Simulation summary

compound, space group, observed, theory, calculated energy gap [eV]
KCdAs, P4/nmm, -, HSE06, 0.89
CaCd₂Sb₂, P3̄m1, -, HSE06, 0.81
Fe₅Co₃P₄, Pm, -, r2SCAN, 0.00
Rb₂AlS₂I, Cccm, -, HSEsol, 4.33
CdAs2P2, P21/c, -, HSE06, 0.84
CuZn₂Mn₃O₈, C2/m, -, r2SCAN, 0.23
RbLiAu2Te2, Cmme, -, HSE06 with spin-orbit coupling, 1.89
WOs, P4/mmm, "WOs (phase not stated): band gap = 0 eV (a metal, no gap)", r2SCAN, 0.00
La₂GaAlO₆, R3̄, -, HSE06, 5.76
CsY₂CuSe₄, Cmcm, -, r²SCAN+rVV10, 1.09
Yb₂Zr₃O₈, C2/m, -, HSE06, 1.20
K₂CoSe₂, Ibam, -, r2SCAN, 1.57